Computed values

We ran r²SCAN-D4/SMD//B3LYP-D4 on the aqueous reaction CH3C(O)OOH + GeH2(GeH3)2 → CH3COOH + GeH(OH)(GeH3)2 (undissociated molecules at 1 mol/L in pure water, no explicit solvent) (remark: checked against only a few measurements) and found that its Gibbs free energy change for the reaction at 25 °C is -341.9 kJ mol⁻¹.
We ran DLPNO-CCSD(T)/CBS//B3LYP-D4 plus ωB97M-V/SMD solvation on the conversion of H2O and GeF(SiH3)3 to GeF(OH)(SiH3)2 and SiH4 in an aqueous medium (1 M in pure H2O, no dissociation, no explicit solvent waters) (remark: checked against only a few measurements) and found that its Gibbs free energy change for the reaction at 25 °C is -18.8 kJ mol⁻¹.
We ran ωB97M-V/SMD//B3LYP-D4 on the conversion of HF and Ga(OH)2(PH2)(H2O) to PH3 and GaF(OH)2(H2O) in an aqueous medium (1 M in pure H2O, no dissociation, no explicit solvent waters) (remark: checked against only a few measurements; the continuum hydrates HF too weakly) and found that its Gibbs free energy change for the reaction at 25 °C is -60.4 kJ mol⁻¹ and its electronic energy of reaction is -50.4 kJ mol⁻¹.
We ran LC-ωPBE-D3(BJ)/SMD//B3LYP-D4 on the aqueous reaction HF + Ga(OH)2(OGaF(OH)(H2O))(H2O) → GaF2(OH)(H2O) + Ga(OH)3(H2O) (undissociated molecules at 1 mol/L in pure water, no explicit solvent) (remark: checked against only a few measurements; the continuum hydrates HF too weakly) and found that its Gibbs free energy change for the reaction at 25 °C is 2.4 kJ mol⁻¹.
When the conversion of SiF2(SiH3)2 and H2O to SiF2(OH)(SiH3) and SiH4 in an aqueous medium (1 M in pure H2O, no dissociation, no explicit solvent waters) is calculated with ωB97M-V/C-PCM//B3LYP-D4 (remark: checked against only a few measurements), the Gibbs free energy change for the reaction at 25 °C is -138.4 kJ mol⁻¹.
We ran PBE0-D3(BJ)/SMD//B3LYP-D4 on the conversion of HF and Si(OH)4 to H2O and SiF(OH)3 in an aqueous medium (1 M in pure H2O, no dissociation, no explicit solvent waters) (remark: checked against only a few measurements; the continuum hydrates HF too weakly) and found that its Gibbs free energy change for the reaction at 25 °C is -32.8 kJ mol⁻¹.
We ran ωB97M-V/SMD//B3LYP-D4 on the aqueous reaction H2O + Si(OH)3(OSiF2(OSi(OH)3)) → Si(OH)4 + Si(OH)3(OSiF2(OH)) (1 M in pure H2O, no dissociation, no explicit solvent waters) (remark: checked against only a few measurements) and found that its Gibbs free energy change for the reaction at 25 °C is 4.5 kJ mol⁻¹ and its electronic energy of reaction is 34.1 kJ mol⁻¹.
When the conversion of SiF(NHSiH3)3 and NH2OH to SiF(ONH2)(NHSiH3)2 and SiH3(NH2) in an aqueous medium (1 M in pure H2O, no dissociation, no explicit solvent waters) is calculated with PBE0-D3(BJ)/SMD//B3LYP-D4 (remark: checked against only a few measurements), the Gibbs free energy change for the reaction at 25 °C is -14.6 kJ mol⁻¹.
We ran LC-ωPBE-D3(BJ)/SMD//B3LYP-D4 on the conversion of SiF2(OH)(CH3) and HF to CH4 and SiF3(OH) in an aqueous medium (1 M in pure H2O, no dissociation, no explicit solvent waters) (remark: checked against only a few measurements; the continuum hydrates HF too weakly) and found that its Gibbs free energy change for the reaction at 25 °C is -101.0 kJ mol⁻¹.
When the conversion of HF and SiH(GeH3)2(SiH3) to SiHF(GeH3)2 and SiH4 in an aqueous medium (1 M in pure H2O, no dissociation, no explicit solvent waters) is calculated with DLPNO-CCSD(T)/CBS//B3LYP-D4 plus ωB97M-V/SMD solvation (remark: checked against only a few measurements; the continuum hydrates HF too weakly), the Gibbs free energy change for the reaction at 25 °C is -88.9 kJ mol⁻¹.
When the conversion of H2O2 and Ge(OH)(GeH3)(SiH3)2 to H2O and Ge(OH)(SiH3)2(OGeH3) in an aqueous medium (1 M in pure H2O, no dissociation, no explicit solvent waters) is calculated with LC-ωPBE-D3(BJ)/SMD//B3LYP-D4 (remark: checked against only a few measurements), the Gibbs free energy change for the reaction at 25 °C is -357.5 kJ mol⁻¹.
When the aqueous reaction CH3C(O)OOH + H15FSi10 (SMILES F[Si]12[SiH2][SiH]3[SiH2][SiH]([SiH2][SiH]([SiH2]3)[SiH2]1)[SiH2]2) → CH3COOH + H15FOSi10 (SMILES F[Si]12O[SiH2][SiH]3[SiH2][SiH]([SiH2][SiH]([SiH2]3)[SiH2]1)[SiH2]2) (1 M in pure H2O, no dissociation, no explicit solvent waters) is calculated with LC-ωPBE-D3(BJ)/SMD//B3LYP-D4 (remark: checked against only a few measurements), the Gibbs free energy change for the reaction at 25 °C is -492.8 kJ mol⁻¹.